Computed values

Task: estimate the ωB97M-V/SMD//B3LYP-D4 result for the reaction of Ge(OH)3-Cl with aqueous H3O⁺ that breaks the Ge-Cl bond by acid hydrolysis (microsolvated by 3 extra waters, 1 mol/L etchant, associative route) (remark: this method missed its lab check; the change with temperature is unreliable; probably too high, as the hydronium must stay beside the bond).
Answer: Gibbs energy of activation at 80 °C taken as the largest increase from the reactants or any preceding minimum 90.0 kJ/mol, log₁₀(k_TST/s⁻¹) per bond (80 °C, [etchant] = 1 M) -0.4, Gibbs energy of activation at 160 °C taken as the largest increase from the reactants or any preceding minimum 108.3 kJ/mol and log₁₀(k_TST/s⁻¹) per bond (160 °C, [etchant] = 1 M) -0.1

Q: What does ωB97M-V/SMD//B3LYP-D4 give for the aqueous oxidation of the Ge-H bond of GeF3-H by HO2⁻ (3 further explicit waters, etchant at 1 mol/L, multistep oxidation) (remark: this method missed its lab check; the change with temperature is unreliable; probably too high, as this functional overestimates saddles with a long O-O bond; ωB97M-V's barriers for Ge and SiGe are far above those from measured etch rates)?
A: The ΔG‡ at 80 °C (maximum rise in G from the reactants or any prior on- or off-path minimum) is 114.3 kJ/mol and the log₁₀(k_TST/s⁻¹) per bond (80 °C, [etchant] = 1 M) is -4.0.

Task: estimate the ωB97M-V/SMD//B3LYP-D4 result for the wet-etch step in which aqueous HF breaks the Si-O bond of SiH(OH)2-OSiH3 (a cluster representing HSQ) (microsolvated by 3 extra waters, 1 mol/L etchant, associative route) (remark: this method missed its lab check; the change with temperature is unreliable).
Answer: Gibbs energy of activation at 80 °C taken as the largest increase from the reactants or any preceding minimum 64.1 kJ/mol and log₁₀(k_TST/s⁻¹) per bond (80 °C, [etchant] = 1 M) 3.4

Q: What does ωB97M-V/SMD//B3LYP-D4 give for the HF-promoted aqueous-phase hydrolysis of the Si-O linkage in the Si(OSiH3)2(OH)-OSiH3 cluster representing SiO2 (microsolvated by 3 extra waters, 1 mol/L etchant, associative route) (remark: this method missed its lab check; the change with temperature is unreliable)?
A: The Gibbs energy of activation at 80 °C taken as the largest increase from the reactants or any preceding minimum is 100.0 kJ/mol and the log₁₀(k_TST/s⁻¹) per bond (80 °C, [etchant] = 1 M) is -1.9.

Q: What does ωB97M-V/SMD//B3LYP-D4 give for the aqueous cleavage of the Si-Ge bond of SiH(SiH3)2-GeH3 (a cluster model of SiGe) by HF2⁻ (3 further explicit waters, etchant at 1 mol/L, associative path) (remark: this method missed its lab check; the change with temperature is unreliable; a lower path may exist; ωB97M-V's barriers for Ge and SiGe are far above those from measured etch rates)?
A: The Gibbs energy of activation at 80 °C taken as the largest increase from the reactants or any preceding minimum is 121.3 kJ/mol and the log₁₀(k_TST/s⁻¹) per bond (80 °C, [etchant] = 1 M) is -5.1.

Task: estimate the ωB97M-V/SMD//B3LYP-D4 result for oxidative attack by peroxyacetic acid on the Ge–H bond of Ge(OH)3-H in aqueous medium (stepwise oxidative pathway, 1 M etchant, 3 added explicit waters) (remark: this method missed its lab check; the change with temperature is unreliable; B3LYP-D4 and ωB97M-V disagree, so the saddle may be misplaced; probably too high, as this functional overestimates saddles with a long O-O bond; ωB97M-V's barriers for Ge and SiGe are far above those from measured etch rates).
Answer: Gibbs energy of activation at 80 °C taken as the largest increase from the reactants or any preceding minimum 146.6 kJ/mol and log₁₀(k_TST/s⁻¹) per bond (80 °C, [etchant] = 1 M) -8.8

Q: What does ωB97M-V/SMD//B3LYP-D4 give for acid hydrolysis of the Si–N bond in the silicon nitride cluster model Si(OH)3-NHSi(OH)3 by H3O⁺ in aqueous solution (microsolvated by 3 extra waters, 1 mol/L etchant, associative route) (remark: this method missed its lab check; the change with temperature is unreliable; ωB97M-V's Si-N barriers are far below those from measured etch rates)?
A: The Gibbs energy of activation at 80 °C taken as the largest increase from the reactants or any preceding minimum is 49.8 kJ/mol, the log₁₀(k_TST/s⁻¹) per bond (80 °C, [etchant] = 1 M) is 5.5, the Gibbs energy of activation at 160 °C taken as the largest increase from the reactants or any preceding minimum is 66.7 kJ/mol and the log₁₀(k_TST/s⁻¹) per bond (160 °C, [etchant] = 1 M) is 4.9.

Task: estimate the ωB97M-V/SMD//B3LYP-D4 result for the aqueous cleavage of the Si-H bond of Si(SiH3)(PH2)(OH)-H (a cluster model of silicon with phosphorus) by HF (3 further explicit waters, etchant at 1 mol/L, associative path) (remark: this method missed its lab check; the change with temperature is unreliable).
Answer: Gibbs energy of activation at 80 °C taken as the largest increase from the reactants or any preceding minimum 76.5 kJ/mol and log₁₀(k_TST/s⁻¹) per bond (80 °C, [etchant] = 1 M) 1.6

Q: What does ωB97M-V/SMD//B3LYP-D4 give for acid hydrolysis of the Ta–O bond in the Ta2O5 cluster model TaO(OH)2-OTaO(OH)2 by aqueous H3O⁺ (no further explicit waters, etchant at 1 mol/L, hydrolysis) (remark: this method missed its lab check; the change with temperature is unreliable; the metal has fewer neighbors than in many solids, so may react far more easily than its film; the metal may hold too few waters; with so few waters the separated reactants lie too high, so the etchant seems too reactive; ωB97M-V's barriers on metals are below measured ones; forms with a further bridge, which can be much lower, were left out)?
A: The Gibbs energy of activation at 80 °C taken as the largest increase from the reactants or any preceding minimum is 60.1 kJ/mol, the log₁₀(k_TST/s⁻¹) per bond (80 °C, [etchant] = 1 M) is 4.0, the Gibbs energy of activation at 160 °C taken as the largest increase from the reactants or any preceding minimum is 61.3 kJ/mol and the log₁₀(k_TST/s⁻¹) per bond (160 °C, [etchant] = 1 M) is 5.6.

Q: What does ωB97M-V/SMD//B3LYP-D4 give for acid hydrolysis of the In–Sb bond in the InSb cluster model In(OH)2(H2O)-SbH2 by aqueous H3O⁺ (with 3 extra water molecules treated explicitly, 1 mol L⁻¹ etchant, via hydrolysis) (remark: this method missed its lab check; the change with temperature is unreliable; the metal has fewer neighbors than in many solids, so may react far more easily than its film; the metal may hold too few waters; ωB97M-V's barriers on metals are below measured ones)?
A: The Gibbs energy of activation at 80 °C taken as the largest increase from the reactants or any preceding minimum is 124.8 kJ/mol, the log₁₀(k_TST/s⁻¹) per bond (80 °C, [etchant] = 1 M) is -5.6, the Gibbs energy of activation at 160 °C taken as the largest increase from the reactants or any preceding minimum is 124.9 kJ/mol and the log₁₀(k_TST/s⁻¹) per bond (160 °C, [etchant] = 1 M) is -2.1.

Q: What does ωB97M-V/SMD//B3LYP-D4 give for the breaking of the silicon-silicon bond in SiH(SiH3)2-SiH3 (a molecular model of silicon) by HF under aqueous conditions (explicit solvation by 3 extra waters, 1 molar etchant, direct channel, not via an adduct) (remark: this method missed its lab check; the change with temperature is unreliable)?
A: The Gibbs energy of activation at 80 °C taken as the largest increase from the reactants or any preceding minimum is 127.7 kJ/mol and the log₁₀(k_TST/s⁻¹) per bond (80 °C, [etchant] = 1 M) is -6.0.

Task: estimate the ωB97M-V/SMD//B3LYP-D4 result for the splitting of the B–O bond of BF2-OSi(OH)3 (a molecular model of borosilicate glass) on reaction with HF in water (microsolvated by 3 extra waters, 1 mol/L etchant, associative route) (remark: this method missed its lab check; the change with temperature is unreliable; rough, as its top isn't a saddle).
Answer: Gibbs energy of activation at 80 °C taken as the largest increase from the reactants or any preceding minimum 82.0 kJ/mol and log₁₀(k_TST/s⁻¹) per bond (80 °C, [etchant] = 1 M) 0.7